{"formula": "Mg3Se2S", "sg": "P63/mmc", "xc": "r2SCAN+rVV10", "calculated band-gap energy [eV]": 2.95}
{"formula": "B2O3-II", "case": "temperature: 300, bands: hse06, carriers: electrons, doping: 19", "xc": "strained cells' stresses (r2SCAN)", "P-wave modulus (AMSET input) [GPa]": 402}
{"formula": "LaTa2O5N", "sg": "P21", "xc": "r2SCAN meta-GGA", "lattice thermal conductivity κa at 300 K from r2SCAN BTE calculations [W/mK]": 5.11, "r2SCAN lattice thermal conductivity κL in the b direction at 300 K from the phonon Boltzmann equation [W/mK]": 4.24, "lattice thermal conductivity along the c axis at 300 K (BTE, r2SCAN) [W/mK]": 7.57, "cutoff MFP giving half of the total lattice thermal conductivity at 300 K by the BTE with the r2SCAN meta-GGA [nm]": 37.5, "isotropic average of the lattice thermal conductivity tensor at 300 K without isotopic disorder (phonon Boltzmann equation, r2SCAN meta-GGA) [W/mK]": 5.64, "four-phonon scattering fraction for heat-carrying modes at 300 K from the Boltzmann transport equation with r2SCAN [%]": 3.9}
{"formula": "β-CaB4O7", "xc": "r2SCAN meta-GGA", "elastic shear modulus [GPa]": 124, "modulus of elasticity in tension [GPa]": 288}
{"formula": "Sr2PaP3", "sg": "No. 15", "xc": "r2SCAN+rVV10", "elastic shear modulus [GPa]": 42, "modulus of elasticity in tension [GPa]": 105}
{"formula": "MgBeO2", "sg": "No. 122", "case": "(103) face", "xc": "r2SCAN+rVV10", "surface energy γ [J m⁻²]": 1.80}
{"formula": "Zr4Pd5Sb5", "sg": "I-4", "xc": "PBEsol with the coupling to phonons", "Sommerfeld coefficient [mJ/(mol K²)]": 13.74}
{"formula": "HfCuSi", "sg": "No. 62", "xc": "DFT (PBEsol)", "K0 [GPa]": 168}
{"formula": "Cd2AuInTe4", "sg": "No. 121", "xc": "r2SCAN+rVV10", "net magnetic moment μ [Bohr magnetons per atom]": 0.00}
{"formula": "TiVC2", "sg": "No. 59", "xc": "DFT (PBEsol)", "crystal density [g/cc]": 5.50, "energy relative to competing phases [meV/atom]": 32, "D(EF) [per eV per atom]": 0.42}
{"formula": "Li2BiSbSe4", "sg": "P21/m", "xc": "r2SCAN+rVV10", "crystal density [g/cc]": 5.31, "energy relative to competing phases [meV/atom]": 29, "crystal binding energy relative to isolated atoms [eV per atom]": 3.16}
{"formula": "Ta2B2As", "sg": "R-3m", "xc": "vdW-DF3-opt2", "formation enthalpy [eV per atom]": -0.52}
{"formula": "LiLuMo3O8", "sg": "No. 186", "case": "(10-12) face", "xc": "r2SCAN+U", "remark": "may be polar", "surface energy γ [J m⁻²]": 1.53}
{"formula": "Na2CuTiO4", "sg": "No. 15", "xc": "r2SCAN+U, with HSE06's ε∞", "static dielectric constant ε0": 20.0}
{"formula": "cubic ReO3", "xc": "r2SCAN meta-GGA", "formation enthalpy [eV per atom]": -1.77, "observed": "formation enthalpy -605 kJ/mol (298 K)"}
{"formula": "AgCuB2Se4", "sg": "No. 82", "case": "temperature: 900, carriers: electrons, doping: 19", "xc": "AMSET, without screening, in r2SCAN with spin-orbit coupling", "n-type carrier mobility at 900 K computed with AMSET [cm²/Vs]": 34, "AMSET thermopower at n = 10¹⁹ cm⁻³ and T = 900 K [μV K⁻¹]": -454, "AMSET-calculated power factor (PF) at 900 K, maximised over electron concentration [μW/(cm K²)]": 32.2}
{"formula": "Cu5ZnSi", "sg": "No. 123", "xc": "r2SCAN, from the Fermi surface", "average plasma frequency [eV]": 7.46}
{"formula": "ZnGa4ON4", "sg": "No. 186", "xc": "r2SCAN meta-GGA", "cell volume per atom [Å^3/atom]": 11.5}
{"formula": "K2Tl2Al3Si3O12Cl", "sg": "No. 195", "case": "(110) face", "xc": "r2SCAN meta-GGA", "surface energy γ [J m⁻²]": 0.86}
{"formula": "LaWB4", "sg": "P6/mmm", "xc": "Boltzmann equation in the hybrid HSE06", "ratio of coherences' conductivity κC to total lattice thermal conductivity at 300 K (Boltzmann equation, HSE06) [%]": 0.49, "mean relative phonon linewidth at 300 K (BTE, HSE06) [%]": 0.55}
{"formula": "CsAlSb4", "sg": "No. 62", "case": "temperature: 600, bands: hse06, carriers: electrons, doping: 19", "xc": "strained cells' stresses (r2SCAN+rVV10)", "P-wave modulus (AMSET input) [GPa]": 48}
{"formula": "Hf4Ni4Ga2SbAs", "sg": "No. 5", "xc": "r2SCAN meta-GGA", "cell volume per atom [Å^3/atom]": 17.1}
{"formula": "K4HgNiO4", "sg": "No. 141", "xc": "r2SCAN+U", "max. atomic moment [μ_B]": 1.35, "μ0M [T]": 0.00, "energetic preference for ferromagnetism over the lowest-lying alternative ordering [meV per magnetic atom]": -1}
{"formula": "B1 CaPo", "xc": "DFT (PBEsol)", "calculated band-gap energy [eV]": 1.22}
{"formula": "BiGaO3", "sg": "No. 7", "xc": "r2SCAN meta-GGA", "highest piezoelectric coupling k² for thickness-longitudinal vibration [%]": 25.2, "maximum longitudinal piezoelectric strain coefficient [pC/N]": 46.7, "maximum longitudinal piezoelectric constant e33 [C/m²]": 3.60, "highest e31,f of a substrate-clamped film [C/m²]": 3.13, "maximum longitudinal piezoelectric voltage coefficient [mV m/N]": 125.5, "max. harvester FoM e31,f²/ε [GPa]": 27.3}
{"formula": "Y2HfS5", "sg": "No. 62", "xc": "r2SCAN+rVV10", "K0 [GPa]": 95}
{"formula": "ScSe2", "sg": "C2/m", "xc": "evGW0", "calculated band-gap energy [eV]": 1.51}
{"formula": "TaO", "sg": "No. 221", "xc": "DFT (PBEsol)", "crystal density [g/cc]": 13.33, "energy relative to competing phases [meV/atom]": -11, "D(EF) [per eV per atom]": 0.31}
{"formula": "Sn2P2S6", "sg": "No. 148", "xc": "Meep, on r2SCAN with the gap of HSE06", "wire grid polarizer contrast ratio at 365 nm [dB]": 16.6, "365 nm transmittance as a wire-grid polarizer [%]": 73}
{"formula": "Ag2MgGeTe4", "sg": "No. 121", "case": "temperature: 900, bands: hse06, carriers: holes, doping: 19", "xc": "perturbation theory (r2SCAN)", "electronic dielectric constant supplied to AMSET": 10.3}
{"formula": "Pb3ZnO4", "sg": "I-43m", "xc": "r2SCAN meta-GGA", "crystal density [g/cc]": 10.11, "energy relative to competing phases [meV/atom]": 425}
{"formula": "CaZnO2", "sg": "No. 156", "xc": "r2SCAN meta-GGA", "net magnetic moment μ [Bohr magnetons per atom]": 0.00}